r2SCAN+rVV10 predicts that the etch step (*O)3Si(NH2) + H2O(g) → (*O)2Si(NH2)(OH) + *OH (H2O breaking the Si-O back bond) on α-cristobalite SiO2(101) surface with 4.9 single silanols/nm² (1.63 nm² cell) (remark: not checked against measurements) has an adsorption energy before reaction (negative if bound) of -0.76 eV.
RPBE//r2SCAN+rVV10 gives the etch step (*Ge)2(*GeH)Ge• + CH3F(g) → (*Ge)2(*GeH)GeF + CH3(g) (the dangling bond taking F from CH3F) on hydrogen-passivated Ge(100)-2×1 surface with one hydrogen atom on each dimer atom (1.28 nm² cell) (remark: not checked against measurements) an adsorption energy before reaction (negative if bound) of 0.14 eV, a reaction energy (from the separated reactants to the separated products) of 0.17 eV, a reaction energy (from the separated reactants to the adsorbed products, before desorption) of 0.39 eV and a desorption energy of the gaseous product of -0.21 eV.